At the SevenNet-0 (machine-learned potential) level, the C_i^{×} defect in monoclinic HfZr2Ti3N6 (#10) (24-atom cell, from the pure elements) shows a defect formation energy of 2.05 eV.
At the SOGGA level, monoclinic YPd4Zn8 (#12) shows an average DOS within approximately ±0.4 eV of the Fermi level of 0.441 states/eV per atom.
At the HSE06 hybrid DFT level, BaPbHfZrO6 (F-43m) shows an electron effective mass of 0.37 m0.
According to optB86b-vdW, the Cu_i^{×} defect in rhombohedral LiSbS2 (#148) (48-atom cell) has a calculated largest spacing between adjacent energy levels near the Fermi level of 1.119 eV and a calculated energy gap between occupied and unoccupied states of 0.000 eV.